Calculated properties

According to DFT (r2SCAN), Be2TiN2 (P6_3/mmc, hexagonal) has a ΔEf of -1.31 eV atom⁻¹.
According to DFT (r2SCAN), the (0001) surface of Ni8Zn3Ga3Sn10 (R3m) (slab: large) has a hydrogen adsorption energy calculated with the r²SCAN functional of 0.11 eV, a ΔE_CO* (r2SCAN) of -0.77 eV and an E_ads(H) − E_ads(CO) (r²SCAN) of 0.88 eV.
According to NEVPT2, ZnTaAsO6 (P312, trigonal) has a Ni²⁺ ³T_2 absorption band energy of 0.68 eV, a Ni²⁺ ³A_2 → ³T_1(F) transition energy of 1.17 eV and a ligand-field excitation energy to the ³T_1(P) state of nickel(II) of 2.91 eV.
At the r²SCAN+rVV10 level, CaLaMgFeO6 (Pc) shows a highest magnetic moment on any atom of 2.35 Bohr magnetons, a saturation magnetisation μ_0M_s of 0.00 T and an energy of the lowest non-ferromagnetic order relative to the ferromagnetic state of -11 meV per magnetic atom.